Crystal & Symmetry & System & Functional & Remark & Result \\
\hline
Cu2Al3 & P-3m1 & interstitial O next to a vacancy of Al, vacancy on the 2d Al site & r²SCAN + defect scattering theory & not checked against measurements; only metastable, as the same atoms are lower as a pair & residual resistivity in the dilute limit (averaged over directions) 32.3 μΩ cm per at.%; residual resistivity in the dilute limit (along a) 30.0 μΩ cm per at.%; residual resistivity in the dilute limit (along c) 36.8 μΩ cm per at.% \\
gallium(III) nitride & #186 & primary knock-on nitrogen atom, WZ, 4 bonds to Ga, 192-atom cell, 0 K, knock-on ≈3° off [101̄0], 59° from head-on with a bonded atom, impact parameter b = 0.5 Å to Ga 3.7 Å ahead & r²SCAN molecular dynamics & not checked against measurements; from the kinematics of one head-on collision with a free atom & minimum H ion energy to give the threshold recoil (for any lasting damage) 78.6 eV; minimum He ion energy to give the threshold recoil (for any lasting damage) 28.5 eV; minimum B ion energy to give the threshold recoil (for any lasting damage) 20.0 eV; minimum F ion energy to give the threshold recoil (for any lasting damage) 20.2 eV; minimum Ar ion energy to give the threshold recoil (for any lasting damage) 25.6 eV; minimum As ion energy to give the threshold recoil (for any lasting damage) 37.1 eV \\
a regular Ge-Ge bond with added H and OH near the interface of GeO2 on Ge(001) & - & 1.1 Å into the Ge from interface 1 & r2SCAN & one site in one model; a lower structure may be missing; not checked against measurements & passivation reaction energy (negative if exothermic) exchanging atoms with H2 molecules and O2 molecules (Fermi level at mid-gap of Ge) -2.29 eV; passivation reaction energy (negative if exothermic) from H2O (Fermi level at mid-gap of Ge) 0.19 eV \\
unsupported (101̄0) nanosheet of 6 cation layers taken from the wurtzite polymorph of ZnO (P6_3mc) & - & 1 Ca_Zn in a bare 2×1 cell of 34 Å², dopants in the innermost layers & LDA on r²SCAN+rVV10 geometries & not checked against measurements & solution energy (taking up rock-salt CaO and giving off wurtzite ZnO) 0.472 eV per Ca; magnitude of the change on doping in the vacuum-level step 0.14 eV \\
oxygen vacancy near the interface between a HfO₂/SiO₂ stack and Si₀.₇₅Ge₀.₂₅(001) strained to the silicon lattice & - & 0.3 Å into the Si0.75Ge0.25 from interface 1, the upper (001) face of Si0.75Ge0.25 against SiO2, total charge 0, reaction: Si-Si + NH3 → Si-NH2 + H-Si & HSE06 & one path at one site in one model; the molecule starts bonded to another atom; not checked against measurements & forward barrier 3.82 eV; reaction energy (final less initial state) 2.46 eV \\
3C-silicon carbide & #216 & Co(Si), N↑ − N↓ equivalent to 4 μB at q = -1 and 3 μB at q = -2 & HISS + one-dimensional multiphonon theory with HSE06 coupling & the spin is unsure; other routes probably dominate; such values missed their lab check badly, and real capture can be far faster & direct multiphonon capture cross-section at 300 K (electron capture at charge -1) 1.1e-23 cm² \\
gas-phase proton-transfer reaction RuF₅ + HI → RuF₄I + HF & - & - & r²SCAN-D4//ωB97X-D3(BJ) & the same calculation in ωB97M-V missed its lab check on activation energies & activation enthalpy at 298 K (from separated reactants, quartet path) -70.3 kJ/mol \\
Si₃N₄/Si(001) stack & - & Si atom (bonded to 3 Si at 2.37 to 2.43 Å; 3.6 Å from the defect's centre; 9.3 Å into the Si from the other interface) at a Si vacancy (charge -2; 9.3 Å into the Si from the interface) in a stack & r²SCAN ΔSCF on HSE06 geometries & atoms' shifts narrowly missed their lab check; one small model of the interface; the frozen core made Si's shifts 12% too large in test molecules; not converged with the cell's size & core-level Si 2p binding-energy shift (relative to the same atom without the defect) -1.08 eV \\
wurtzite aluminum nitride & #186 & nearest-neighbor Ge(Al)–Hᵢ pair, charge -1, spin 1/2, about Cs symmetry, nucleus: Al with 4 N at 1.85 to 1.90 Å, 3.18 Å from the atom with the most spin & HSE06 & this charge is never the stable one; the isotropic part lacks core polarization & isotropic ²⁷Al hyperfine coupling a -5.92 MHz; axial ²⁷Al hyperfine coupling b (A∥ = a + 2b) -0.30 MHz \\
one Nb atom on free-standing monolayer 1H-WSe2 with O in place of one Se of the upper face & - & - & r²SCAN+rVV10 & this method missed its lab check; the highest hop lies on one face, not in the crossing & energy relative to the free atom (at the transition state for passing through) -1.13 eV; energy relative to bulk Nb (at the transition state for passing through) 5.64 eV; energy relative to an adatom on the pristine sheet (at the transition state for passing through) 0.57 eV \\
polar orthorhombic (Pca21) Hf0.5Zr0.5O2 with Er on 6.25% of the cation sites and compensating vacancies on 1.56% of the O sites & - & (111) film at 0% biaxial strain, one quasi-random Hf15Zr15Er2O63 cell, lowest unconstrained path found for polarization reversal in 32 formula units & r²SCAN+rVV10 & 4f levels left out & volume per cation site (at the transition state) 33.74 Å³; theoretical band gap (at the transition state) 4.2 eV \\
all-amorphous Al₂O₃-on-InGaZn₄O₇ stack & - & In atom (bonded to 5 O at 2.06 to 2.19 Å; 2.3 Å from the defect's centre; 2.1 Å into the amorphous InGaZn4O7 from the interface) at an O vacancy (charge 0; 1.4 Å into the amorphous InGaZn4O7 from the interface) in a stack & HSE06 ΔSCF & atoms' shifts narrowly missed their lab check; one small model of the interface & core-level In 3d binding-energy shift (relative to the same atom without the defect) 0.09 eV \\
a-In–Ga–Zn–O with cation ratio In:Ga:Zn = 1:3:6 & - & Zn atom (with a share of the trapped electrons; neighbours O at 1.95, 2.01 and 2.04 Å; nearest metal In at 2.60 Å; 4.8 Å from the defect) at interstitial H (charge -1; as a hydroxyl; nearest metals Ga at 2.5 Å, Zn at 2.7 Å, Ga at 2.8 Å, Zn at 2.9 Å and In at 2.9 Å) & LAK ΔSCF on r²SCAN geometries & not checked against measurements; a learned potential made the glass; metals trap two of the electrons, and in HSE06 such forms are almost never as stable as charge +1; includes a lasting rearrangement of the glass; without the cell's charged background, about 0.2 eV higher per unit of positive charge & core-level Zn 2p binding-energy shift (relative to its element's mean in the defect-free film) -0.02 eV \\
MgZnO₂ & #26 & Ba(Zn), ordered alloy & DD-RSH-CAM & this charge state isn't settled & distance from the Ba atom to its nearest neighbour, O (charge +2) 2.35 Å; displacement of the Ba atom from the lattice site (charge +2) 0.88 Å \\
Hf(NH₂)F₄* → HfF₄* + NH₂* on Hf/N-terminated HfN(100) & - & - & RPBE//rev-vdW-DF2 & this method puts whole depositions too far uphill & reaction energy (each species adsorbed separately) 1.04 eV \\
gas-phase proton-transfer reaction Al(CH₃)₂Cl + H₂O₂ → Al(CH₃)(OOH)Cl + CH₄ & - & - & ωB97X-D3(BJ) & - & Al-O distance (new bond in the first product) 1.78 Å; Al-O Mayer bond order (new bond in the first product) 1.36; Hirshfeld charge on the Al in the first product 0.54 e; H-C distance (new bond in the second product) 1.10 Å; H-C Mayer bond order (new bond in the second product) 1.00 \\
SiMe4 adsorbed on hydroxylated β-Ga2O3(010), with 5.8 terminal OH and 5.8 bridging OH per nm² & - & adsorbed without dissociation, 0.73/nm² & rev-vdW-DF2//r²SCAN+rVV10 & not checked against measurements & adsorption energy (negative if bound) -0.42 eV \\
SiOCN (amorphous, 11 at% H, model formula Si₄₀O₄₀N₁₈C₁₀H₁₄) & - & reaction Si-O + HBr → Si-Br + H-O of one molecule with one Si-O bond, for a single site chosen for its low-energy product, bond length 1.67 Å, the Si under attack bound to 3 O and 1 C and the departing O to 2 Si at 153° to that bond & PBE0-D3(BJ) on r²SCAN+rVV10 geometries & not checked against measurements; the glass is a bond-switching model & energy of the molecule beside the bond before it reacts (relative to the free gas and the empty glass) -0.62 eV \\
gas-phase dissociation NiF(iPr-amd)⁺ → NiF + iPr-amd⁺ (rearranged) & - & iPr-amd: N,N'-diisopropylacetamidinato & ωB97M-V//ωB97X-D3(BJ) & not checked against measurements; a ground state's spin is unsure & dissociation energy at 0 K 1.75 eV \\
amorphous Ga-Zn mixed oxide with a molar Ga-to-Zn ratio of 2:1 & - & O atom (bonded to 1 Ga and 3 Zn at 1.83 to 2.04 Å), pristine structure from quench run 6 & r2SCAN & such values missed their lab check; a learned potential made the glass & quadrupole coupling C_Q of ¹⁷O -2.57 MHz; field-gradient asymmetry η 0.59 \\
splitting of the silicon model compound SiH(SiH₃)₂-SiH₃ at the Si-Si bond by the F⁻ anion in water & - & 1 M etchant, 3 more waters treated explicitly, associative channel & LC-ωPBE-D3(BJ)/SMD//B3LYP-D4 & this method missed its lab check; no saddle was found, so a constrained structure stands in for it; in ωB97M-V/SMD it lies below a neighboring minimum, so is no barrier from that side & Gibbs energy of the first transition state relative to the separated reactants (Si-F forms, 25 °C) 69.6 kJ/mol; Gibbs energy of the second transition state relative to the separated reactants (Si-Si breaks, 25 °C) 126.9 kJ/mol \\
reaction Ti(CH3)2Cp2* → Ti(CH2)(CH3)Cp2* + H* on Si-terminated C54-TiSi2(111) precovered with 8.8 Cl per nm² & - & slab cell with a surface area of 1.82 nm² & harmonic transition-state theory on RPBE//rev-vdW-DF2 & the surface itself rearranges; the layer rearranges into a lower form than its reference; the barrier may be far too high, as the path may not begin at the reactant's lowest pose; counts from the reactant's rearranged layer; the top may be too high, as its layer is in a higher form than the reactant's; may include a further rebuilding of the surface; only an estimate, as no saddle converged; may be too fast, as any rise to the separated fragments isn't counted; the reactant is unbound in this method, so this means little & log10 of the forward rate constant in s⁻¹ (200 °C) -18.9; log10 of the forward rate constant in s⁻¹ (300 °C) -13.2; log10 of the forward rate constant in s⁻¹ (400 °C) -9.2 \\
amorphous In-Zn mixed oxide with a molar In-to-Zn ratio of 2:1 & - & 11 O atoms (those within 4 Å of the defect) at an O vacancy (charge +2; the missing O was bonded to 3 In and 1 Zn; nearest metals Zn at 2.1 Å, In at 2.4 Å, In at 2.5 Å, In at 3.0 Å and Zn at 3.7 Å) & r2SCAN & not checked against measurements; a learned potential made the glass; includes a lasting rearrangement of the glass; without the cell's charged background, about 0.2 eV higher per unit of positive charge & mean initial-state O 1s binding-energy shift (relative to the same atoms without the defect) 0.02 eV \\
bare Pd(111) & - & N atom (in C2H6N; bonded to 2 C, and to 2 Pd of the surface) of the adsorbed product of the step Ti(NMe2)4 → Ti(NMe2)3* + NMe2*, coverage 0.95 per nm² & r²SCAN ΔSCF on r²SCAN+rVV10 geometries & not checked against measurements; the product may have lower forms & core-level N 1s binding-energy shift (relative to N bonded to 2 C and Ti in gaseous Ti(NMe2)4, after adding the adsorbate-free surface's work function) 0.30 eV; initial-state part of the N 1s shift (relative to N bonded to 2 C and Ti in gaseous Ti(NMe2)4, after adding the adsorbate-free surface's work function) 3.40 eV; final-state (screening) part of the N 1s shift (relative to N bonded to 2 C and Ti in gaseous Ti(NMe2)4, after adding the adsorbate-free surface's work function) -3.10 eV \\